formula	case	theory	remark	energy of the transition state less that on the clean surface, both relative to the gas [eV]
the reaction H2O* → OH* + H* on Rh(111) precovered with 2.5 Me-amd per nm²	1.57 nm² cell, Me-amd: N,N'-dimethylacetamidinate	rev-vdW-DF2	this method missed its lab check on clean surfaces' barriers; it binds differently on the clean surface; the clean surface's cell may differ in width	-0.13
WBr5(ads) → WBr4(ads) + Br(ads) on WSi2(112) (tetragonal, Si termination, I precoverage 5.6 nm⁻²)	simulation cell of 1.24 nm² in the surface plane	optB88-vdW//rev-vdW-DF2	the same calculation in rev-vdW-DF2 missed its lab check on clean surfaces' barriers; the layer has a lower arrangement that the search missed; the surface itself rearranges; the layer rearranges into a higher form than its reference, and a lower one may exist; may include a further rebuilding of the surface; it binds differently on the clean surface	2.97
reaction Ru(cod)(CO)3* → Ru(cod)(CO)2* + CO* on Ru(0001) precovered with 7.5 O per nm²	1.59 nm² cell, cod: 1,5-cyclooctadiene	r²SCAN+rVV10//rev-vdW-DF2	the same calculation in rev-vdW-DF2 missed its lab check on clean surfaces' barriers; the barrier may be far too high, as the path may not begin at the reactant's lowest pose; the clean surface's value is doubtful	1.68
dissociation of adsorbed CF3CHO into adsorbed CF3CO and H on N-precovered Ir(111) (3.9 N atoms per nm²)	surface cell area 1.03 nm²	rev-vdW-DF2	this method missed its lab check on clean surfaces' barriers; the clean surface's value is doubtful	0.33
reaction Al(C2H5)3* → Al(C2H5)2* + C2H5* on Al-terminated RuAl(100) precovered with 2.5 Me-amd per nm²	1.61 nm² cell, Me-amd: N,N'-dimethylacetamidinate	r²SCAN+rVV10//rev-vdW-DF2	the same calculation in rev-vdW-DF2 missed its lab check on clean surfaces' barriers; the layer rearranges into a higher form than its reference, and a lower one may exist; the clean surface's cell may differ in width	0.70
transfer of one hydrogen atom from Si3H8* to the surface, leaving SiH3SiH2SiH2*, on Cl-modified NiSi(111) (Ni/Si-terminated, 6.9 preadsorbed Cl/nm²)	surface cell area 1.16 nm²	r²SCAN+rVV10//rev-vdW-DF2	the same calculation in rev-vdW-DF2 missed its lab check on clean surfaces' barriers; it binds differently on the clean surface	0.48
reaction MoH2Cp2* → MoH2(cyclo[CCHCHCHCH])(Cp)* + H* on Si-terminated tetragonal MoSi2(112) precovered with 3.6 N(CH3)2 per nm²	surface cell area 1.65 nm²	optB88-vdW//rev-vdW-DF2	the same calculation in rev-vdW-DF2 missed its lab check on clean surfaces' barriers; it binds differently on the clean surface	0.97
the reaction CH3CH2OH* → CH3CHOH* + H* on Mo(110) precovered with 2.9 (CH3)3CN per nm²	1.75 nm² cell	optB88-vdW//rev-vdW-DF2	the same calculation in rev-vdW-DF2 missed its lab check on clean surfaces' barriers; the clean surface's cell may differ in width	0.33
formation of SiH3SiH2* and SiH3* from Si3H8* on the Si-terminated (110) face of Mo3Si precoated with silicon at 8.9 at./nm²	surface cell area 1.35 nm²	r²SCAN+rVV10//rev-vdW-DF2	the same calculation in rev-vdW-DF2 missed its lab check on clean surfaces' barriers; it binds differently on the clean surface	1.95
the reaction Ti(CH3)2Cp2* + H* → Ti(CH3)2(Cp)* + CpH* on Si-terminated C54-TiSi2(111) precovered with 13.2 H per nm²	1.82 nm² cell	optB88-vdW//rev-vdW-DF2	the same calculation in rev-vdW-DF2 missed its lab check on clean surfaces' barriers; the layer has a lower arrangement that the search missed; the surface itself rearranges; the layer rearranges into a lower form than its reference; the search may have missed a lower arrangement of the layer; may include a further rebuilding of the surface; only an estimate, as no saddle converged; the clean surface's cell may differ in width; the clean surface's value is doubtful	-0.44
reaction Sc(Me-amd)3* → Sc(CH3NC(CH3)NCH2)(Me-amd)2* + H* on Al/Sc-terminated Al3Sc(111) precovered with 15.3 Al per nm²	2.03 nm² cell, Me-amd: N,N'-dimethylacetamidinate	rev-vdW-DF2	this method missed its lab check on clean surfaces' barriers; the surface itself rearranges; the layer rearranges into a higher form than its reference, and a lower one may exist; it binds differently on the clean surface	0.20
reaction TiCpCl3* → TiCl3* + (Cp)* on Al-terminated Al3Ti(110) precovered with 2.9 CH3CH(CH2)CH3 per nm²	surface cell area 1.4 nm²	optB88-vdW//rev-vdW-DF2	the same calculation in rev-vdW-DF2 missed its lab check on clean surfaces' barriers; the barrier may be too high, as the path starts above the reactants' lowest state; the layer rearranges into a higher form than its reference, and a lower one may exist; the search may have missed a lower arrangement of the layer; the clean surface's value is doubtful	1.05